First-principles data

We ran PBEsol ΔSCF on r²SCAN+rVV10 geometries on a surface Co atom (bonded to 9 Co, and to Cl of the adsorbate; 0.1 Å above the adsorbate-free surface's top heavy atom; one of 5 alike) beside the adsorbed product of the step AlCl3 → AlCl2* + Cl* on bare (0001)-oriented cobalt surface (adsorbate coverage of 1.19 per nm²) (remark: its lab check passed, but had no case like this; the product may have lower forms; about the mean of a spin-split line) and found that its EB(Co 2p3/2) − EB(substrate Co 2p3/2) is -0.23 eV.